DFT results

1. LuGaO$_3$ (P6$_3$/mmc, No. 194), +0.5% equibiaxial strain in (0001): TPSS (remark: doubtful) strain energy 0.356 meV per atom, mean in-plane normal stress in the tension-positive convention 1.107 GPa
2. LiV$_2$O$_4$ (P2/m, No. 10): r2SCAN meta-GGA maximum spin magnetic moment on a single atom 1.545 μB